V_O–2H complex near the o-HfO<sub>2</sub>(100)/a-SiO<sub>2</sub> interface, in orthorhombic HfO<sub>2</sub>, 0.3 Å from interface 1; HSE06 (remark: one site in one model; this method missed its lab check); defect charge transition energy (+2/0) above the valence band edge of orthorhombic HfO<sub>2</sub>: 3.85 eV